Computed values

[PBEsol] MnCuPt8 [P4/m] (remark: not the ground state): formation energy referenced to the I4/m phases of CuPt4 and MnPt4 = -7.507 meV atom⁻¹, Poisson's ratio νH in the Hill approximation = 0.364, aggregate compressional wave velocity VP = 4.304 km/s, shear sound speed (polycrystalline) = 1.992 km/s, elastic-constant Debye temperature TD = 273.7 K